First-principles data

* TiNb3C2N2 (I4/mmm, tetragonal), neutral Nb-site vacancy (next to 4 C and 2 N), 32-site supercell: rev-vdW-DF2 density of states within about 0.4 eV of the Fermi level 0.343 states/eV per atom
* Ag3Cu2 (I4/mmm, tetragonal): HSE06 (remark: doubtful) density of states within about 0.4 eV of the Fermi level 0.196 states/eV per atom
* CaPdAs2 (P21/m, monoclinic), neutral Ca-site vacancy, 32-site supercell: HSE06 density of states within about 0.4 eV of the Fermi level 0.312 states/eV per atom
* Nb2GaC (R3m, rhombohedral), neutral Nb-site vacancy (site 1 of 2), 28-site supercell: PBEsol density of states within about 0.4 eV of the Fermi level 0.369 states/eV per atom
* Zr3Pd3Zn2Al (Cm, monoclinic): HSE06 density of states within about 0.4 eV of the Fermi level 0.516 states/eV per atom
* Y2Pd2Pt4Si (C2/m, monoclinic): SOGGA11 density of states within about 0.4 eV of the Fermi level 0.313 states/eV per atom
* Au2Cu2Sn (I4mm, tetragonal): HSE06 density of states within about 0.4 eV of the Fermi level 0.238 states/eV per atom
* Au5Ag4 (I4/mmm), Hg substituting for Au (next to 4 Ag and 8 Au), 1 in 15: optB88-vdW density of states within about 0.4 eV of the Fermi level 0.305 states/eV per atom
* Fe2Co3Ni4 (C2/m, monoclinic), Pd-for-Ni substitution (next to 5 Co, 2 Fe and 5 Ni), 1 of 16 replaced: HISS density of states within about 0.4 eV of the Fermi level 0.243 states/eV per atom, spin polarisation near the Fermi level -27.06 %, net spin moment of the cell 59.74 μB, largest spin moment on one atom 3.365 μB
* SrAu6Ga2 (C2/m, monoclinic), neutral Au-site vacancy (9-fold site), 36-site supercell: v2-sregTM density of states within about 0.4 eV of the Fermi level 0.344 states/eV per atom
* SiSn (P1, triclinic), As-for-Sn substitution (next to 2 Si and 2 Sn), 1 of 16 replaced: optB88-vdW density of states within about 0.4 eV of the Fermi level 0.194 states/eV per atom
* LaCoIrGe2 (I-4m2), neutral La-on-Ir antisite, 25-atom cell: HSE06 density of states within about 0.4 eV of the Fermi level 0.317 states/eV per atom
* Ge3Si11C2 (P1, triclinic): PBEsol density of states within about 0.4 eV of the Fermi level 0.130 states/eV per atom
* L12 PtCu3, Au-for-Pt substitution, 1 of 8 replaced: AM05 density of states within about 0.4 eV of the Fermi level 0.396 states/eV per atom
* AlB2-type YSi2, Al-for-Si substitution, 1 of 24 replaced: r2SCAN density of states within about 0.4 eV of the Fermi level 0.491 states/eV per atom
* HfPt2NiSi4 (Pm), Ge substituting for Si (next to 2 Ni), 1 in 16: optB88-vdW density of states within about 0.4 eV of the Fermi level 0.366 states/eV per atom
* Ni3AgIn2 (P-6m2, hexagonal), neutral antisite Ag on the Ni sublattice, 36-site supercell: r2SCAN density of states within about 0.4 eV of the Fermi level 0.633 states/eV per atom
* 1T-HfTe2 (P-3m1, trigonal), Sr-for-Hf substitution, 1 of 9 replaced: HSE06+D3(BJ) density of states within about 0.4 eV of the Fermi level 0.217 states/eV per atom
* Zr5TaSb2 (C2/c, monoclinic), neutral antisite Ta on the Zr sublattice (6-fold site), 32-site supercell: r2SCAN density of states within about 0.4 eV of the Fermi level 0.778 states/eV per atom
* PtNiCuAl3 (P3m1, trigonal), neutral Pt-site vacancy, 36-site supercell: LDA density of states within about 0.4 eV of the Fermi level 0.272 states/eV per atom
* Sc5Pd2Au (I4/mcm, tetragonal): HSE06 density of states within about 0.4 eV of the Fermi level 0.717 states/eV per atom
* Mg2FeGa3 (P63/mmc, hexagonal): HSE03 density of states within about 0.4 eV of the Fermi level 0.266 states/eV per atom, spin polarisation near the Fermi level -9.94 %, largest spin moment on one atom 2.599 μB
* TaAu4 (I4/mmm), Nb substituting for Ta, 1 in 5: HSE06 density of states within about 0.4 eV of the Fermi level 0.368 states/eV per atom
* CrB-type NiB: r²SCAN-L density of states within about 0.4 eV of the Fermi level 0.311 states/eV per atom
* Ti8C4O3 (C2/m, monoclinic), S-for-C substitution (site 3 of 3), 1 of 8 replaced: HSE06 density of states within about 0.4 eV of the Fermi level 0.331 states/eV per atom
* NiCu8Al3 (C2, monoclinic), Li-for-Cu substitution (site 5 of 5), 1 of 32 replaced: HSE12s density of states within about 0.4 eV of the Fermi level 0.259 states/eV per atom
* MgPd4As2 (P1, triclinic), neutral Mg-site vacancy (12-fold site), 28-site supercell: PBEsol density of states within about 0.4 eV of the Fermi level 0.419 states/eV per atom
* Ti2TaRu4Al (P4/mmm), Fe substituting for Ru, 1 in 16: SG4 density of states within about 0.4 eV of the Fermi level 0.217 states/eV per atom
* Au2Cu3Zn3 (Pmmm, orthorhombic), neutral interstitial C, 32-site supercell: r2SCAN density of states within about 0.4 eV of the Fermi level 0.268 states/eV per atom
* Ba2SrAg6 (P6/mmm, hexagonal): SCAN density of states within about 0.4 eV of the Fermi level 0.386 states/eV per atom
* La4RuCuAu2 (Pmm2, orthorhombic): PBEsol density of states within about 0.4 eV of the Fermi level 0.798 states/eV per atom, shear modulus (Hill average) 18.49 GPa, Young's modulus (Hill average) 50.91 GPa, highest zone-centre vibration of the computed cell 139.5 cm⁻¹, energy of mixing from La4RuCu3 and La4RuAu3 in the Pmm2 structure 4.047 meV/atom, Poisson's ratio (Hill average) 0.376
* Rh2O3(II)-type Fe2O3 (Pbcn, orthorhombic), C-for-O substitution (site 1 of 2), 1 of 24 replaced: PBEsol (remark: doubtful: the moment doesn't fit the electron count, so bands are partly filled on this k-mesh) density of states within about 0.4 eV of the Fermi level 0.795 states/eV per atom, spin polarisation near the Fermi level -76.25 %, net spin moment of the cell 17.88 μB, largest spin moment on one atom 1.339 μB